Calculated properties

tetragonal BeCu2Se4Si [I-42m], As replacing Se (As_Se), 12.5% As-doped by r2SCAN meta-GGA → lattice parameter a 5.282 Å, unit-cell parameter c 11.28 Å, average distance from the dopant site to its 4 nearest neighbors 2.301 Å, change in average atomic volume -0.218 %
monoclinic AcBiK2Se4 [P2/m] by r2SCAN meta-GGA → lattice parameter a 7.660 Å, b lattice parameter 4.440 Å, unit-cell parameter c 8.096 Å
La2Ni3Ge [P-6m2], (11-20) surface, 8.2 Å film by r²SCAN+rVV10 → surface energy γ 1.58 J/m²
tetragonal BaGe2Mn2 [I4/mmm] by HSE06 hybrid DFT (remark: doubtful: it includes the strain energy of another functional's geometry) → formation energy per atom -0.15 eV atom⁻¹
orthorhombic BeCd2HgTe4 [Pmm2], neutral antisite Hg on the Te sublattice (Hg_Te) (next to 2 Cd and 2 Hg), 32-atom host supercell, chemical potentials taken from the elemental phases by TPSS (remark: doubtful: it includes the strain energy of another functional's geometry) → formation energy E_f 1.45 eV
AgSn [I4/m], (100) surface, 15.9 Å film by DFT-LDA → mean density of states in a window of roughly ±0.2 eV centred on EF 0.408 states/eV per atom
Zr6ZnSb2 [P31m], neutral H interstitial, 27-atom cell, from the pure elements by r²SCAN+SOC (remark: doubtful: it includes the strain energy of another functional's geometry) → formation energy E_f -0.76 eV
rhombohedral AlSbTeZn [R3m] by DFT (PBEsol) → single-crystal elastic constant C13 28.56 GPa, single-crystal elastic constant C33 97.43 GPa, single-crystal elastic constant C44 23.23 GPa, νH 0.281, longitudinal sound speed in the polycrystalline material 4.175 km/s, speed of sound (shear waves, polycrystal) 2.303 km/s
rhombohedral Pb4S4SnTe [R3m], (11-20) surface plane, film thickness 8.5 Å by WC → ionization potential 4.43 eV
orthorhombic NbO4V [Pmma] by HSE06 hybrid DFT → theoretical bandgap energy 1.63 eV
orthorhombic MgO8Sn2Zn3 [Imm2], Cu replacing Zn (Cu_Zn) (6-fold site), substitution level 1/6 by r2SCAN meta-GGA → lattice parameter a 5.973 Å, b lattice parameter 6.195 Å, unit-cell parameter c 8.788 Å, average distance from the dopant site to its 6 nearest neighbors 2.122 Å, change in average atomic volume -0.100 %
trigonal As2GaIn2P [P3m1] by r2SCAN meta-GGA → lattice parameter a 4.166 Å, unit-cell parameter c 20.48 Å